Q: What does r²SCAN give for PdCo2PtIn2 (space group P3m1) (remark: doubtful: the cells may differ in a second way, such as a distortion that only some of them made, so their differences needn't come from the stated change)?
A: The total magnetic moment per atom is 0.6 μB per atom.